TiN(001)–amorphous HfO₂–TiN(001) junction with O added at an areal density of 5.2 nm⁻², interstitial H (3.2 Å into the electrode from the electrode's outer plane; nearest its centre are H at 0.0 Å, Ti at 1.8 Å and Ti at 1.8 Å) in a stack | PBEsol on r²SCAN geometries (remark: atoms' shifts narrowly missed their lab check; one small model of the interface; the stack has a lower, rebuilt form) | change in Ti 2p binding energy on introducing the defect (initial-state model, 2-atom average at 3.5 Å from the defect centre): 0.04 eV
orthorhombic Hf0.5Zr0.5O2 between TiN(111) electrodes, N vacancy (3.5 Å into the electrode from the electrode's outer plane that the polarization points towards; nearest its centre are Ti at 2.2 Å, Ti at 2.2 Å and Ti at 2.2 Å) in a stack | PBEsol on r²SCAN geometries (remark: atoms' shifts narrowly missed their lab check; one small model of the interface; the stack's own moments are left out) | change in Ti 2p binding energy on introducing the defect (initial-state model, 6-atom average at 2.2 Å from the defect centre): -0.31 eV | defect-induced initial-state N 1s binding-energy shift averaged over 7 atoms 3.0 Å from the defect center (lower-valued of 2 site types at that distance): -0.01 eV | mean defect-induced chemical shift of the nitrogen 1s binding energy (initial state, 4 atoms, higher-valued of 2 environments at 3.0 Å from the defect centre): 0.04 eV